Calculations on V2FeRh3 in Cmmm with r2SCAN (remark: metallic, and in good metals electrons carry most of the heat) yield a ratio of bulk to shear moduli (K/G) of 1.95, a P-wave velocity VP of 6.17 km/s, a shear sound velocity of 3.41 km/s, a Debye-averaged speed of sound of 3.80 km/s, a TD of 476 K and a κL,min of 1.3 W/mK.

Calculations on barium samarium iron oxide (BaSmFe₂O₅) in P4/mmm, no. 123 with r2SCAN+U yield a ratio of bulk to shear moduli (K/G) of 1.85, a P-wave velocity VP of 6.11 km/s, a shear sound velocity of 3.42 km/s, a Debye-averaged speed of sound of 3.81 km/s, a TD of 481 K and a κL,min of 1.3 W/mK.

With r2SCAN, we obtain for the La-Pt-Au compound La₅Pt₄Au in Immm, no. 71 (remark: metallic, and in good metals electrons carry most of the heat) a ratio of bulk to shear moduli (K/G) of 2.67, a P-wave velocity VP of 3.34 km/s, a shear sound velocity of 1.67 km/s, a Debye-averaged speed of sound of 1.87 km/s, a TD of 184 K and a κL,min of 0.41 W/mK.

With r2SCAN+rVV10, we obtain for InLaGeSe₄ in P2₁, no. 4 a ratio of bulk to shear moduli (K/G) of 1.74, a P-wave velocity VP of 2.86 km/s, a shear sound velocity of 1.63 km/s, a Debye-averaged speed of sound of 1.82 km/s, a TD of 177 K and a κL,min of 0.37 W/mK.

Calculations on iridium germanide (Ir₄Ge₅) in P2₁/m, no. 11 with r2SCAN (remark: metallic, and in good metals electrons carry most of the heat) yield a ratio of bulk to shear moduli (K/G) of 2.33, a P-wave velocity VP of 4.68 km/s, a shear sound velocity of 2.45 km/s, a Debye-averaged speed of sound of 2.74 km/s, a TD of 324 K and a κL,min of 0.84 W/mK.

With r2SCAN, we obtain for the La-Pd-Cu-Al compound LaPdCuAl in R3m, no. 160 (remark: metallic, and in good metals electrons carry most of the heat) a ratio of bulk to shear moduli (K/G) of 2.82, a P-wave velocity VP of 4.19 km/s, a shear sound velocity of 2.06 km/s, a Debye-averaged speed of sound of 2.31 km/s, a TD of 251 K and a κL,min of 0.61 W/mK.

Calculations on terbium palladium germanide (TbPd₂Ge₂) in I4/mmm, no. 139 with r2SCAN (remark: metallic, and in good metals electrons carry most of the heat) yield a ratio of bulk to shear moduli (K/G) of 3.08, a P-wave velocity VP of 4.35 km/s, a shear sound velocity of 2.07 km/s, a Debye-averaged speed of sound of 2.33 km/s, a TD of 264 K and a κL,min of 0.68 W/mK.

With r2SCAN, we obtain for yttrium nickel palladium arsenide (Y₂Ni₃PdAs₄) in P4̄m2, no. 115 (remark: metallic, and in good metals electrons carry most of the heat) a ratio of bulk to shear moduli (K/G) of 3.04, a P-wave velocity VP of 4.97 km/s, a shear sound velocity of 2.38 km/s, a Debye-averaged speed of sound of 2.68 km/s, a TD of 313 K and a κL,min of 0.83 W/mK.